First-principles data

With r²SCAN, we obtain for a neutral missing C atom in Hf2Nb2C3 in No. 12 a M_tot(with vacancy) − M_tot(pristine) of 0.00 Bohr magnetons.